When BaO$_6$PbZr$_2$ (space group Amm2, #38) is calculated with DFT-PBEsol, the cell volume per atom is 14.6 Å³ per atom.
When CeFeRu (space group Imma, #74) is calculated with DFT-PBEsol, the ΔH$_f$ is -0.20 eV per atom.
When MoSeSnTe$_3$ (space group P$\bar{6}$m2, #187) is calculated with DFT-HSE06 (remark: doubtful: it includes the strain energy of another functional's geometry), the ΔH$_f$ is -0.12 eV per atom.
We ran PBEsol+D3 on BrCs$_3$O$_4$S (space group P$\bar{4}$3m, #215) and found that its cell volume per atom is 28.9 Å³ per atom.
When PdNiInSn (space group P4mm) (-3.6% uniaxial strain along [001], other dimensions held) is calculated with HSE12s, the density of electronic states g(E) within roughly 0.2 eV on either side of the Fermi level is 0.255 states/eV per atom and the avg. Fermi velocity v$_F$ is 9.482 10⁵ m/s.
When CdCrPt2 (space group P4/mmm, no. 123) (lattice fixed to that of CrPt2Ag) is calculated with DFT-r2SCAN, the K$_0$ is 199 GPa.
We ran DFT-r2SCAN on A15 AuNb$_3$ ((111) in-plane biaxial strain of +3%) (remark: doubtful) and found that its total energy per atom referenced to zero strain is 18.01 meV atom⁻¹.
We ran DFT-r2SCAN on Cu$_2$LuMg (space group Amm2, #38) and found that its ΔH$_f$ is -0.16 eV per atom.
We ran PET-OMat-S (machine-learned potential) on Al$_4$Nb$_2$Sc (space group I4/mmm, #139) (remark: without LO-TO splitting) and found that its top zone-centre optical mode is 389 1/cm.
We ran HSEsol on CdCl$_6$CsIr (space group P312, #149) and found that its cell volume per atom is 31.0 Å³ per atom.
We ran DFT-HSE06 on BiFeTe (space group P2$_1$/c, #14) (keeping the FeSbTe lattice) and found that its calculated band gap is 0.72 eV.
We ran AM05 on TiTe5 (space group Cmmm) and found that its DOS spin polarization near E$_F$ is 24.55 % and its largest on-site spin moment is 0.643 μ_B.